DFT-r2SCAN run on Cu12OTi2(0001) in No. 147 finished: electron work function = 4.15 eV
DFT-r2SCAN run on HfN2Tm(10-10) in No. 194 finished: electron work function = 3.30 eV
DFT-r2SCAN run on Hf8N12ScTi(001) in No. 2 finished: electron work function = 3.63 eV
DFT-r2SCAN run on Re3Ir4 in P63/m, (21-31) surface finished: electron work function = 5.26 eV
DFT-r2SCAN run on GaMn2Ni3(221) in No. 12 finished: electron work function = 4.65 eV
DFT-r2SCAN run on cubic Laves phase Co2Hf(331) finished: electron work function = 3.88 eV
DFT-r2SCAN run on CNTi2(001) in No. 141 finished: electron work function = 3.42 eV
DFT-r2SCAN run on Ta2WCo3Ga2As in C222, (301) surface, no spin finished: electron work function = 4.48 eV
DFT-r2SCAN run on B3LaN(001) in No. 139 finished: electron work function = 3.42 eV
DFT-r2SCAN run on UCoGa5 in P4/mmm, (001) surface, another cut finished: electron work function = 4.35 eV
DFT-r2SCAN run on La2Ir in R-3m, (0001) surface finished: electron work function = 2.60 eV
DFT-PBEsol run on ε-FeSi(100) in No. 198, no spin finished: electron work function = 4.64 eV
DFT-r2SCAN run on FeSi-type RhSi(110) finished: electron work function = 5.07 eV
DFT-r2SCAN run on Ag4Ga2Mg5(110) in No. 55 finished: electron work function = 3.97 eV
DFT-r2SCAN run on HfIr(010) in No. 63 finished: electron work function = 4.16 eV
DFT-r2SCAN run on CoMnTi(101) in No. 63 finished: electron work function = 4.16 eV
DFT-r2SCAN run on MoPt2-type VPt2 in Immm, (101) surface finished: electron work function = 5.01 eV
DFT-r2SCAN run on N4ScTi5(22-1) in No. 2 finished: electron work function = 3.18 eV
DFT-r2SCAN run on W2Cr3Ga in P-3m1, (11-20) surface finished: electron work function = 4.63 eV
DFT-PBEsol run on Th2RhCu2 in Cmcm, (131) surface finished: electron work function = 3.52 eV
DFT-r2SCAN run on BaCuGa(101) in No. 62 finished: electron work function = 1.83 eV
DFT-r2SCAN run on NiCuSb2 in P-3m1, (10-10) surface, no spin finished: electron work function = 4.59 eV
DFT-r2SCAN run on cubic BaMoO3(110) finished: electron work function = 3.72 eV
DFT-r2SCAN run on PTi(10-12) in No. 194 finished: electron work function = 3.35 eV
DFT-r2SCAN run on Be12Mo(110) in No. 139 finished: electron work function = 4.90 eV
DFT-r2SCAN run on Co3Ir(10-10) in No. 194 finished: electron work function = 4.74 eV
DFT-r2SCAN run on AlGaPt(0001) in No. 166 finished: electron work function = 4.44 eV
DFT-r2SCAN run on P2Ru2Y(001) in No. 139 finished: electron work function = 2.57 eV
DFT-r2SCAN run on HfBe2 in P6/mmm, (10-12) surface finished: electron work function = 3.95 eV
DFT-PBEsol run on TiVN2 in R-3m, (10-14) surface finished: electron work function = 3.38 eV
DFT-r2SCAN run on SnTe3(10-14) in No. 166 finished: electron work function = 4.51 eV
DFT-r2SCAN run on CoSbSc(110) in No. 216 finished: electron work function = 3.94 eV